DFT results

When In on Hf's site next to Sr on Hf's site in monoclinic HfO2 in P21/c is calculated with HSE06 hybrid DFT (remark: the host may rearrange around In_Hf–Sr_Hf(0); the host may rearrange around Sr_Hf(+1)), the pairing energy ((In_Hf–Sr_Hf)⁰ from In_Hf⁻¹ + Sr_Hf⁺¹, positive = bound) is 0.79 eV. When a defect pair of Ta replacing Zr and Y replacing Zr in baddeleyite (ZrO₂) is calculated with HSE06 hybrid DFT (remark: the host may rearrange around Y_Zr(+1)), the pairing energy (Fermi level at the host's own trapped hole's level, positive = bound) is -0.02 eV.